At the PBEsol level, InGaAl4P6 (P1) shows an enthalpy of formation of -0.48 eV/atom.
According to SevenNet-l3i5 (machine-learned potential), CsAcS2 (R-3m) has an enthalpy of formation of -1.88 eV/atom.
According to MACE-MPA-0 (machine-learned potential), Mg3Zn3S4Se2 (Cm) has an enthalpy of formation of -1.06 eV/atom.
According to AM05, La2In2Zn2TeSe5 (Pm) (remark: doubtful: it includes the strain energy of another functional's geometry) has an enthalpy of formation of -1.00 eV/atom.
According to PET-OMAD-S+D3(BJ) (machine-learned potential), a two-dimensional crystal of In2Te5 (C2/m) (1-layer) has an enthalpy of formation of 0.02 eV/atom.
At the r2SCAN level, KNaNb2O6 (P4/mmm) shows an enthalpy of formation of -2.79 eV/atom.
At the HSE06 level, Zr4Au4Al3Ga (P-43m) shows an enthalpy of formation of -0.64 eV/atom.
At the PET-MAD-S 1.6 (machine-learned potential) level, Ba3SrCd4Sb4Br4 (Pm) shows an enthalpy of formation of -1.40 eV/atom.
At the PBEsol level, BaCu2O2 (I4_1/amd) shows an enthalpy of formation of -1.33 eV/atom.
According to LDA, MgZn3Pt6Si2 (R3m) (remark: doubtful: it includes the strain energy of another functional's geometry) has an enthalpy of formation of -0.52 eV/atom.
According to LDA, Ca2YGa6 (P6/mmm) has an enthalpy of formation of -0.60 eV/atom.
At the r²SCAN+SOC level, MgLu2Ge2 (P4/mbm) (remark: doubtful: it includes the strain energy of another functional's geometry) shows an enthalpy of formation of -0.80 eV/atom.
According to PBEsol, TiVO4 (I41md) has an enthalpy of formation of -2.76 eV/atom.
At the vdW-DF2 level, Sc8Ir2CuAu3In2 (Pm) (remark: doubtful: it includes the strain energy of another functional's geometry) shows an enthalpy of formation of -0.70 eV/atom.
At the PBEsol level, MnFe4Ni15 (P4/mmm) shows an enthalpy of formation of -0.09 eV/atom.
According to PBEsol, Ta2Ir2AlSb (I-42d) has an enthalpy of formation of -0.57 eV/atom.